compound, symmetry, case, theory, remark, result
W2C, P-31m, "Zn dissolved, chemical potentials bounded by the elemental phases or spontaneous vacancy formation, competing compounds not considered", DFT-r2SCAN, not checked against measurements, "Q_int (equilibrium, W-rich, from the most stable site) 4.71 eV; Q_int (equilibrium, C-rich, from the most stable site) 4.75 eV"
CoSi2, Fm-3m, "Re dissolved, chemical potentials bounded by the elemental phases or spontaneous vacancy formation, competing compounds not considered", PBEsol on r2SCAN geometries, not checked against measurements, "Q_int (equilibrium, Co-rich, from the most stable site) 3.26 eV; Q_int (equilibrium, Si-rich, from the most stable site) 2.99 eV"
TiN, Fm-3m, "Rh dissolved, chemical potentials bounded by the elemental phases or spontaneous vacancy formation, competing compounds not considered", RPBE on r2SCAN geometries, not checked against measurements, "Q_int (equilibrium, Ti-rich, from the most stable site) 5.35 eV; Q_int (equilibrium, N-rich, from the most stable site) 6.50 eV"
Hf, P63/mmc, dissolved Pd, optB86b-vdW on r2SCAN geometries, the same calculation in r2SCAN missed its lab check, "activation energy for interstitial diffusion at equilibrium, referenced to the most stable site 2.42 eV"
IrSi, Pnma, "dissolved V, rich limits set by the pure elements or spontaneous vacancies, ignoring other compounds", PBEsol on r2SCAN geometries, not checked against measurements, "Q_int (equilibrium, Ir-rich, from the most stable site) 3.31 eV; Q_int (equilibrium, Si-rich, from the most stable site) 4.18 eV"
Ti5Si3, P6_3/mcm, "Ir dissolved, chemical potentials bounded by the elemental phases or spontaneous vacancy formation, competing compounds not considered", PBEsol on r2SCAN geometries, not checked against measurements; this route is in doubt, "Q_int (equilibrium, Ti-rich, from the most stable site) 2.22 eV; Q_int (equilibrium, Si-rich, from the most stable site) 2.37 eV"
MoP, P-6m2, "Pt dissolved, chemical potentials bounded by the elemental phases or spontaneous vacancy formation, competing compounds not considered", optB86b-vdW on r2SCAN geometries, not checked against measurements, "Q_int (equilibrium, Mo-rich, from the most stable site) 5.74 eV; Q_int (equilibrium, P-rich, from the most stable site) 6.63 eV"
NbSi2, P6_222, "Au dissolved, chemical potentials bounded by the elemental phases or spontaneous vacancy formation, competing compounds not considered", PBEsol on r2SCAN geometries, not checked against measurements, "Q_int (equilibrium, Nb-rich, from the most stable site) 4.36 eV; Q_int (equilibrium, Si-rich, from the most stable site) 3.73 eV"
MoC, P-6m2, "Au dissolved, chemical potentials bounded by the elemental phases or spontaneous vacancy formation, competing compounds not considered", PBEsol on r2SCAN geometries, not checked against measurements, "Q_int (equilibrium, Mo-rich, from the most stable site) 8.83 eV; Q_int (equilibrium, C-rich, from the most stable site) 9.28 eV"
MoSi2, I4/mmm, "Cd dissolved, chemical potentials bounded by the elemental phases or spontaneous vacancy formation, competing compounds not considered", optB86b-vdW on r2SCAN geometries, "not checked against measurements; may not be converged with the cell's size; a lower, disordered structure isn't counted; this route is in doubt", "Q_int (equilibrium, Mo-rich, from the most stable site) 6.18 eV; Q_int (equilibrium, Si-rich, from the most stable site) 5.49 eV"
WC, P-6m2, "In dissolved, chemical potentials bounded by the elemental phases or spontaneous vacancy formation, competing compounds not considered", DFT-r2SCAN, not checked against measurements, "Q_int (equilibrium, W-rich, from the most stable site) 10.38 eV; Q_int (equilibrium, C-rich, from the most stable site) 10.84 eV"
HfB2, P6/mmm, "Co dissolved, chemical potentials bounded by the elemental phases or spontaneous vacancy formation, competing compounds not considered", RPBE on r2SCAN geometries, not checked against measurements; may not be converged with the cell's size; this route is in doubt, "Q_int (equilibrium, Hf-rich, from the most stable site) 7.03 eV; Q_int (equilibrium, B-rich, from the most stable site) 6.87 eV"
WSi2, I4/mmm, "Cd dissolved, chemical potentials bounded by the elemental phases or spontaneous vacancy formation, competing compounds not considered", PBEsol on r2SCAN geometries, "not checked against measurements; may not be converged with the cell's size; a lower, disordered structure isn't counted; this route is in doubt", "Q_int (equilibrium, W-rich, from the most stable site) 7.13 eV; Q_int (equilibrium, Si-rich, from the most stable site) 6.46 eV"